Mo<sub>5</sub>Si<sub>2</sub> in I4<sub>1</sub>/amd | DFT (r2SCAN) | ρ: 8.81 g/cm3 | energy above the lowest-energy combination of other phases: 62 meV/atom | cohesive energy: 5.64 eV per atom | DOS at the Fermi level: 0.44 per eV per atom
ZrN in P6<sub>3</sub>/mmc | DFT (r2SCAN) | E<sub>f</sub>: -1.81 eV per atom; vs experiment: ZrN (Fm-3m): formation enthalpy = -87 kcal/mol (298 K)
paramelaconite (Cu<sub>4</sub>O<sub>3</sub>) | r2SCAN+U+rVV10 | magnetization M: 0.00 μB/atom
Tl<sub>3</sub>GaSb<sub>4</sub> in Cm | r2SCAN+rVV10 | E<sub>f</sub>: 0.02 eV per atom
Ta<sub>2</sub>VN<sub>5</sub> in C2/m | DFT (r2SCAN) | ρ: 8.19 g/cm3 | energy above the lowest-energy combination of other phases: 133 meV/atom | cohesive energy: 6.62 eV per atom
CuCo<sub>2</sub>O<sub>4</sub> in I4<sub>1</sub>/amd | DFT (r2SCAN) | bulk modulus: 217 GPa
MnRuSi<sub>2</sub> in P2<sub>1</sub> | DFT (r2SCAN) (remark: the magnetic order is undecided) | magnetization M: 0.00 μB/atom
Ag<sub>3</sub>VO<sub>4</sub> in Cc | HSEsol | theoretical minimum direct energy gap: 2.86 eV | ρ: 6.20 g/cm3 | energy above the lowest-energy combination of other phases: 43 meV/atom
Fr<sub>3</sub>KPt<sub>2</sub>BiSb<sub>3</sub> in P2<sub>1</sub>/m | r2SCAN+rVV10 | volume per atom: 38.3 Å³/atom
Lu3FeCo2C3 in P42/mmc | DFT (r2SCAN) | volume per atom: 14.4 Å³/atom
Ti2PN in Pbcm | r2SCAN+rVV10 | ρ: 4.56 g/cm3 | energy above the lowest-energy combination of other phases: 103 meV/atom | cohesive energy: 6.12 eV per atom | DOS at the Fermi level: 0.54 per eV per atom
BaRuF<sub>5</sub> in P2<sub>1</sub>/c | hybrid DFT (HSE06) | theoretical energy band gap: 2.65 eV
CrMoO<sub>3</sub> in R-3, transition: Néel | HSE06 fit to orders | molecular-field Néel point (HSE06 fit to ordered spin states): 2266 K | Curie-Weiss temperature from HSE06 energy mapping: -1426 K | magnon bandwidth from HSE06 energy mapping: 419 meV | spin-wave speed c from a spin model fitted to HSE06 energies of magnetic orderings: 35.5 km/s
NaBH<sub>4</sub> in P4<sub>2</sub>/nmc | DFT (r2SCAN) | volume per atom: 8.9 Å³/atom
AgSnBr<sub>3</sub> in Cm | r2SCAN+rVV10 | volume per atom: 30.1 Å³/atom
Li2V3O5 in P-1 | r2SCAN+U | ρ: 4.54 g/cm3 | energy above the lowest-energy combination of other phases: -12 meV/atom
ZrNbMoN<sub>5</sub> in Cmc2<sub>1</sub> | DFT (r2SCAN) | theoretical energy band gap: 1.19 eV
CaGa<sub>2</sub>P<sub>2</sub> in P6<sub>3</sub>/mmc | DFT (r2SCAN) | shear modulus: 54 GPa | Young's modulus (Y): 129 GPa
BiGeS<sub>4</sub> in P1, nonmagnetic calculation | r2SCAN+rVV10 | E<sub>f</sub>: -0.24 eV per atom
Cs6Ba2CaI12 in R-3, (11-20) surface | DFT (r2SCAN) | surface energy γ: 0.11 J/m2
tetragonal MoO<sub>2</sub> | r2SCAN+U | ρ: 6.13 g/cm3 | DOS at the Fermi level: 0.095 per eV per atom; vs experiment: MoO2 (P21/c): density = 6.47 g/cm³ (given as specific gravity)
MnZrGeN3 in Pc | DFT (r2SCAN) | E<sub>f</sub>: -0.84 eV per atom
FeGa<sub>6</sub>Al in P1 | the learned potential PET-OMATPES, at its own relaxed structure and not DFT's | equilibrium volume predicted by a machine-learned interatomic potential: 17.10 Å³/atom | ML-potential energy of formation for structures optimised with the same potential: 0.001 eV per atom | MLIP energy above competing phases (MLIP-relaxed structures): 77 meV/atom
Cd<sub>2</sub>AsSe<sub>4</sub>F in P1 | r2SCAN+rVV10 | energy above the lowest-energy combination of other phases: 49 meV/atom | cohesive energy: 2.92 eV per atom